Computed values

We ran hybrid DFT (HSE06) on monoclinic Sr2CrNbO6 [C2/m] and found that its ε_∞ is 4.70, its index of refraction (n) is 2.17, its birefringence Δn is 0.010, its below-bandgap Fresnel reflectance is 0.136 and its α_e is 16.2 Å³ per formula unit.
We ran DFT (r2SCAN) on YZnAl [P63/mmc] (remark: has imaginary modes) and found that its largest imaginary phonon frequency is -120 1/cm and its max. phonon frequency is 322 1/cm.